DFT results

formula; symmetry; theory; remark; result
α-yttrium sulfofluoride; P4/nmm, No. 129; r²SCAN; -; "Frohlich parameter (hole) 1.9; Fröhlich α for electrons 1.4"
CaAuSb; P63mc; r2SCAN+SOC; The undoped crystal's own electrons and holes change the coefficient by 10 μV/K or more up to 10²⁰ per cm³ at 300 K, up to 10²⁰ at 600 K and up to 10²⁰ at 900 K, and the second set's often at heavier doping and lower temperature too. Those values, of which some even have their sign reversed, hang on the overlap, and on giving electrons and holes the same relaxation time. r2SCAN can close a real gap; "ratio of electrical conductivity to relaxation time at 300 K without doping 16 ×10¹⁸ per Ω m s; ratio of electrical conductivity to relaxation time at 600 K without doping 20 ×10¹⁸ per Ω m s; ratio of electrical conductivity to relaxation time at 900 K without doping 23 ×10¹⁸ per Ω m s"
TmPdSn intermetallic; P-62m, No. 189; r²SCAN; -; "high-frequency edge of the phonon DOS 201 cm-1; DOS-weighted average phonon frequency ωav 113 cm-1; Debye temperature from the first moment of the phonon density of states 216 K; maximum phonon gap width Δω_max 18 cm-1; phonon zero-point energy EZP 20.9 meV atom⁻¹; specific heat at constant volume at 298 K 0.185 kJ/(kg K)"
ScMoF6 (scandium molybdenum fluoride); Fm-3m, No. 225; r2SCAN+U; -; "Sc–F nearest-neighbor distance 2.01 Å; Mo–F nearest-neighbor distance 2.06 Å"